Simulation summary

Cd-doped rocksalt ZnO with 4.17% of the cation sites substituted, stress-free, one quasi-random Zn46Cd2O48 cell by r2SCAN meta-GGA (remark: the same calculation in r2SCAN+rVV10 missed its lab check) → E − Ewz 203.1 meV per formula unit
Si-H bond breaking by aqueous H2F3⁻ etchant on silicon (Si(SiH3)3-H cluster model), 3 further explicit waters, etchant at 1 mol/L, associative path by PBE0-D3(BJ)/SMD//B3LYP-D4 (remark: this method missed its lab check) → Gibbs free energy barrier at 25 °C (largest rise from the reactants or any preceding minimum) 81.5 kJ mol⁻¹, log10 of the Eyring rate constant per bond (s⁻¹) at 25 °C and 1 M etchant -1.5